DFT results

Crystal	Symmetry	System	Functional	Result
cesium lithium copper selenide (Cs$_2$LiCu$_5$Se$_6$)	P4$_2$/nnm	wavelength: 555, thickness: 200	DFT-PBEsol	yellowness b* -12; chroma C* 23; share of sunlight that a flat surface absorbs 64 %; transmittance of daylight through a film 200 nm thick 11 %; width of the hyperbolic range of photon energy 0.00 eV; contrast of the reflectance between polarisations at 555 nm 0 points
ScZr3Ru4	Im-3m	wavelength: 1550, thickness: 10	DFT-r2SCAN	yellowness b* 2; chroma C* 3; share of sunlight that a flat surface absorbs 46 %; transmittance of daylight through a film 10 nm thick 22 %; width of the hyperbolic range of photon energy 0.00 eV; contrast of the reflectance between polarisations at 1550 nm 0 points
yttrium scandium selenide (YSc$_6$Se$_8$)	Fm$\bar{3}$m	wavelength: 633, thickness: 10	DFT-PBEsol	yellowness b* -14; chroma C* 15; share of sunlight that a flat surface absorbs 54 %; transmittance of daylight through a film 10 nm thick 68 %; width of the hyperbolic range of photon energy 0.00 eV; contrast of the reflectance between polarisations at 633 nm 0 points
platinum digermanide	Fm$\bar{3}$m	wavelength: 830, thickness: 10	DFT-r2SCAN	yellowness b* -4; chroma C* 4; share of sunlight that a flat surface absorbs 39 %; transmittance of daylight through a film 10 nm thick 20 %; width of the hyperbolic range of photon energy 0.00 eV; contrast of the reflectance between polarisations at 830 nm 0 points
Tl$_2$Ta$_2$CS$_2$	R$\bar{3}$m	wavelength: 633, thickness: 10	DFT-r2SCAN	yellowness b* 7; chroma C* 9; share of sunlight that a flat surface absorbs 38 %; transmittance of daylight through a film 10 nm thick 50 %; width of the hyperbolic range of photon energy 0.62 eV; contrast of the reflectance between polarisations at 633 nm 38 points
platinum gold telluride (PtAuTe$_4$)	P$\bar{3}$m1	wavelength: 633, thickness: 10	r2SCAN+D4	yellowness b* 8; chroma C* 8; share of sunlight that a flat surface absorbs 25 %; transmittance of daylight through a film 10 nm thick 24 %; width of the hyperbolic range of photon energy 0.00 eV; contrast of the reflectance between polarisations at 633 nm 4 points
Ni-Rh-Ir compound Ni$_2$RhIr$_2$	C2/m	wavelength: 633, thickness: 10	DFT-r2SCAN	yellowness b* 3; chroma C* 3; share of sunlight that a flat surface absorbs 22 %; transmittance of daylight through a film 10 nm thick 10 %; width of the hyperbolic range of photon energy 0.00 eV; contrast of the reflectance between polarisations at 633 nm 1 points
RhPdBe2	Fm-3m	wavelength: 633, thickness: 10	DFT-PBEsol	yellowness b* 3; chroma C* 3; share of sunlight that a flat surface absorbs 38 %; transmittance of daylight through a film 10 nm thick 26 %; width of the hyperbolic range of photon energy 0.00 eV; contrast of the reflectance between polarisations at 633 nm 0 points
Zr$_9$Mg$_3$C$_2$N$_{10}$	P$\bar{3}$m1	wavelength: 555, thickness: 200	DFT-PBEsol	yellowness b* -22; chroma C* 22; share of sunlight that a flat surface absorbs 54 %; transmittance of daylight through a film 200 nm thick 12 %; width of the hyperbolic range of photon energy 0.00 eV; contrast of the reflectance between polarisations at 555 nm 0 points
iron aluminum titanium nitride (FeAl$_2$TiN$_4$)	P3m1	wavelength: 555, thickness: 200	DFT-r2SCAN	yellowness b* -1; chroma C* 3; share of sunlight that a flat surface absorbs 66 %; transmittance of daylight through a film 200 nm thick 1 %
Mo$_4$O$_7$F	P1	wavelength: 555, thickness: 200	DFT-r2SCAN	yellowness b* 25; chroma C* 27; share of sunlight that a flat surface absorbs 59 %; transmittance of daylight through a film 200 nm thick 0.00 %; width of the hyperbolic range of photon energy 0.00 eV; contrast of the reflectance between polarisations at 555 nm 7 points